Calculated properties

## hexagonal Rb₂CdZnAs₂ [P-6m2, No. 187]
PET-MAD-S 1.6+D3(BJ) (machine-learned potential) results
second-order elastic constant C44: 16.65 GPa
ν_VRH: 0.230
isotropic aggregate V_P: 3.559 km/s
v_t (polycrystal): 2.109 km/s
elastic Debye temperature θ_D: 224.9 K

## tetragonal In₅As₄Sb [I-4, No. 82]
PBEsol results
second-order elastic constant C44: 33.10 GPa
ν_VRH: 0.296
empirical-model Hv: 3.757 GPa
isotropic aggregate V_P: 3.906 km/s
v_t (polycrystal): 2.103 km/s
elastic Debye temperature θ_D: 226.5 K

## trigonal PdCuNiSn₂ [P3m1, No. 156]
SevenNet-0 (machine-learned potential) results
second-order elastic constant C44: 4.75 GPa
ν_VRH: 0.467
isotropic aggregate V_P: 3.748 km/s
v_t (polycrystal): 0.931 km/s
elastic Debye temperature θ_D: 121.3 K

## tetragonal Y₃Rh₂Ag [P4/mmm, No. 123]
MACE-MPA-0 (machine-learned potential) results
second-order elastic constant C44: 30.24 GPa
ν_VRH: 0.331
isotropic aggregate V_P: 4.061 km/s
v_t (polycrystal): 2.042 km/s
elastic Debye temperature θ_D: 244.2 K

## cubic K₂GeH₆ [Fm-3m, No. 225]
LDA results
second-order elastic constant C44: 15.43 GPa
ν_VRH: 0.267
isotropic aggregate V_P: 4.222 km/s
v_t (polycrystal): 2.380 km/s
elastic Debye temperature θ_D: 343.7 K

## hexagonal ZrCuGa [P-6m2, No. 187]
SevenNet-0 (machine-learned potential) results
remark: doubtful: it relaxed to a cell whose proportions differ from the given one's by over 8%
second-order elastic constant C44: 44.10 GPa
ν_VRH: 0.366
isotropic aggregate V_P: 4.794 km/s
v_t (polycrystal): 2.205 km/s
elastic Debye temperature θ_D: 289.5 K

## rhombohedral In₄Al₃Sb₃As₄ [R3m, No. 160]
r2SCAN results
second-order elastic constant C44: 25.66 GPa
ν_VRH: 0.276
empirical-model Hv: 4.410 GPa
isotropic aggregate V_P: 4.358 km/s
v_t (polycrystal): 2.423 km/s
elastic Debye temperature θ_D: 262.3 K

## Li2Ba2BiAs [P-6m2]
PET-OMat-S+D3(BJ) (machine-learned potential) results
second-order elastic constant C44: 28.84 GPa
ν_VRH: 0.200
isotropic aggregate V_P: 3.483 km/s
v_t (polycrystal): 2.132 km/s
elastic Debye temperature θ_D: 227.3 K

## tetragonal Ga₂AlBSb₄ [P-42m, No. 111]
LDA results
second-order elastic constant C44: 47.50 GPa
ν_VRH: 0.258
empirical-model Hv: 5.774 GPa
isotropic aggregate V_P: 4.606 km/s
v_t (polycrystal): 2.632 km/s
elastic Debye temperature θ_D: 297.9 K

## rhombohedral Sn₄S₇Se [R3m, No. 160]
PET-OMat-S (machine-learned potential) results
second-order elastic constant C44: 22.30 GPa
ν_VRH: 0.222
isotropic aggregate V_P: 4.035 km/s
v_t (polycrystal): 2.411 km/s
elastic Debye temperature θ_D: 272.9 K

## tetragonal Ga₂CS [P-4m2, No. 115]
PET-OMAD-S+D3(BJ) (machine-learned potential) results
second-order elastic constant C44: 66.14 GPa
ν_VRH: 0.263
isotropic aggregate V_P: 6.309 km/s
v_t (polycrystal): 3.577 km/s
elastic Debye temperature θ_D: 477.3 K

## trigonal MgZn₇S₂O₆ [P3m1, No. 156]
SevenNet-l3i5 (machine-learned potential) results
second-order elastic constant C44: 32.51 GPa
frequency of the highest optical mode at Γ in the computed cell: 486.8 cm^-1
formation energy referenced to the P3m1 phases of MgZn₇O₈ and MgZn₇S₈: 52.59 meV/atom
ν_VRH: 0.354
isotropic aggregate V_P: 5.575 km/s
v_t (polycrystal): 2.651 km/s

## Ga3Al2P4Sb [R3m]
PBEsol results
second-order elastic constant C44: 37.15 GPa
ν_VRH: 0.268
empirical-model Hv: 6.209 GPa
isotropic aggregate V_P: 5.781 km/s
v_t (polycrystal): 3.256 km/s
elastic Debye temperature θ_D: 386.2 K

## trigonal TiSi₅C₆ [P3m1, No. 156]
PET-OMat-S (machine-learned potential) results
second-order elastic constant C44: 68.92 GPa
ν_VRH: 0.245

## tetragonal Hf₄NiGa [I422, No. 97]
PBEsol results
second-order elastic constant C44: 40.49 GPa
intraband plasma frequency ω_p (isotropic average): 2.921 eV
free-carrier plasma energy in the ab plane: 2.356 eV
intraband plasma energy for polarisation parallel to the c axis: 3.809 eV
orientationally averaged ρλ figure of merit: 13.87 10⁻¹⁶ Ω m²
ρλ figure of merit for basal-plane transport: 18.45 10⁻¹⁶ Ω m²

## rhombohedral Ge₂Bi₂Se₅ [R3m, No. 160]
rev-vdW-DF2 results
second-order elastic constant C44: 7.55 GPa
ν_VRH: 0.333

## Ba2VSbO6 [Fm-3m]
PBEsol results
second-order elastic constant C44: 98.49 GPa
maximum spin magnetic moment on a single atom: 1.586 Bohr magnetons
ν_VRH: 0.256
isotropic aggregate V_P: 6.333 km/s
v_t (polycrystal): 3.627 km/s
elastic Debye temperature θ_D: 509.3 K

## LaNiSb [F-43m]
r2SCAN results
second-order elastic constant C44: 21.31 GPa
ν_VRH: 0.307
isotropic aggregate V_P: 4.250 km/s
v_t (polycrystal): 2.241 km/s
elastic Debye temperature θ_D: 258.8 K

## Ni4Cu3 [R3]
SevenNet-0 (machine-learned potential) results
second-order elastic constant C44: 52.16 GPa
ν_VRH: 0.358
isotropic aggregate V_P: 5.403 km/s
v_t (polycrystal): 2.539 km/s
elastic Debye temperature θ_D: 380.5 K

## tetragonal Au₂In [I4/mmm, No. 139]
PET-OMAD-S (machine-learned potential) results
second-order elastic constant C44: 13.93 GPa
ν_VRH: 0.455
isotropic aggregate V_P: 2.794 km/s
v_t (polycrystal): 0.806 km/s
elastic Debye temperature θ_D: 103.2 K

## rhombohedral Ni₄Ag [R-3m, No. 166]
EAM (force field) results
second-order elastic constant C44: 34.69 GPa
ν_VRH: 0.337
isotropic aggregate V_P: 4.499 km/s
v_t (polycrystal): 2.232 km/s
elastic Debye temperature θ_D: 322.0 K

## tetragonal MgCu₂SnTe₄ [I-4, No. 82]
PET-MAD-S 1.6 (machine-learned potential) results
second-order elastic constant C44: 25.33 GPa
ν_VRH: 0.335
isotropic aggregate V_P: 3.544 km/s
v_t (polycrystal): 1.765 km/s
elastic Debye temperature θ_D: 189.8 K

## tetragonal LaNiRuSn₂ [I-4m2, No. 119]
MACE-MPA-0 (machine-learned potential) results
second-order elastic constant C44: 32.31 GPa
ν_VRH: 0.407
isotropic aggregate V_P: 3.765 km/s
v_t (polycrystal): 1.489 km/s
elastic Debye temperature θ_D: 179.6 K

## hexagonal MoRh₅ [P-62m, No. 189]
PET-OMAD-S (machine-learned potential) results
second-order elastic constant C44: 123.0 GPa
ν_VRH: 0.306
isotropic aggregate V_P: 6.218 km/s
v_t (polycrystal): 3.289 km/s
elastic Debye temperature θ_D: 457.9 K

## FePt2Pd [P4/mmm]
PET-OMat-S (machine-learned potential) results
remark: not the ground state
second-order elastic constant C44: 79.56 GPa
ν_VRH: 0.319
isotropic aggregate V_P: 4.009 km/s
v_t (polycrystal): 2.069 km/s
elastic Debye temperature θ_D: 281.5 K

## trigonal ScAu₂AgGa₂ [P-3m1, No. 164]
MACE-MPA-0 (machine-learned potential) results
second-order elastic constant C44: 17.25 GPa
ν_VRH: 0.369
isotropic aggregate V_P: 3.380 km/s
v_t (polycrystal): 1.540 km/s
elastic Debye temperature θ_D: 196.9 K

## trigonal InGa₅As₆ [P3m1, No. 156]
PET-OMat-S+D3(BJ) (machine-learned potential) results
second-order elastic constant C44: 28.91 GPa
ν_VRH: 0.270
empirical-model Hv: 5.174 GPa
isotropic aggregate V_P: 4.533 km/s
v_t (polycrystal): 2.545 km/s
elastic Debye temperature θ_D: 292.8 K

## chalcopyrite CuGaSe₂ [I-42d, No. 122]
r2SCAN results
second-order elastic constant C44: 43.92 GPa
ν_VRH: 0.299
isotropic aggregate V_P: 4.519 km/s
v_t (polycrystal): 2.419 km/s
elastic Debye temperature θ_D: 287.8 K
experiment: Debye temperature 275 K (chalcopyrite)

## tetragonal Ag₂CdSiSe₄ [I-42m, No. 121]
PET-OMAD-S (machine-learned potential) results
second-order elastic constant C44: 20.65 GPa
ν_VRH: 0.375
isotropic aggregate V_P: 3.696 km/s
v_t (polycrystal): 1.654 km/s
elastic Debye temperature θ_D: 190.1 K

## tetragonal MgCoGa [I4mm, No. 107]
HISS results
remark: doubtful
second-order elastic constant C44: 63.28 GPa
ν_VRH: 0.126
isotropic aggregate V_P: 4.374 km/s
v_t (polycrystal): 2.861 km/s
elastic Debye temperature θ_D: 374.0 K

## tetragonal CsNaOsO₄ [I-4, No. 82]
MACE-MPA-0 (machine-learned potential) results
second-order elastic constant C44: 2.22 GPa
ν_VRH: 0.372
isotropic aggregate V_P: 2.367 km/s
v_t (polycrystal): 1.068 km/s
elastic Debye temperature θ_D: 124.6 K

## tetragonal MgGa₂SiSb₄ [I-42m, No. 121]
PET-OMat-S+D3(BJ) (machine-learned potential) results
second-order elastic constant C44: 33.52 GPa
ν_VRH: 0.276
isotropic aggregate V_P: 4.134 km/s
v_t (polycrystal): 2.299 km/s
elastic Debye temperature θ_D: 247.2 K